Within r2SCAN, Mg1 Pd1 Sn1 (#216) is found to have a phonon energy ħω below which 50% of the resistivity ρ(77 K) arises of 11 meV.